A C atom (in CF2; bonded to 2 F, and to O and Si of the surface) of reacted CF2 (inserted into a surface Si-O bond) on a-SiO2 (4.1 OH/nm²) (coverage 0.69 per nm²) was studied in PBEsol ΔSCF on r²SCAN+rVV10 geometries (remark: not checked against measurements; one small patch, and a learned potential made the glass; the surface is metastable, as it has a lower form; other products may be lower), where its C 1s BE shift from C with 2 bonded F neighbors in CF2 vapor equals -2.11 eV.